## La₃Cu₄P₄ (Immm), neutral P vacancy (5-fold site), pure-element reservoirs, 33-atom supercell
SevenNet-0 (machine-learned potential) results
formation energy: 2.66 eV

## Sc₄RhPd₂Ga (R3̄m), Cu replacing Pd, substitution level 1/8
r²SCAN results
substitution energy: 1.16 eV

## AlB2-type scandium diboride, P replacing B, substitution level 1/16
AM05 results
density of states within about 0.4 eV of the Fermi level: 0.288 states/eV per atom

## Pt₂Ni₃CuAl₆ (Amm2), Fe replacing Pt (next to 8 Al, 1 Cu, 1 Ni and 4 Pt), substitution level 1/4
GGA-PBEsol results
density of states within about 0.4 eV of the Fermi level: 0.355 states/eV per atom
spin polarisation near the Fermi level: 5.42 %
net spin moment of the cell: 0.797 μB
largest spin moment on one atom: 0.878 μB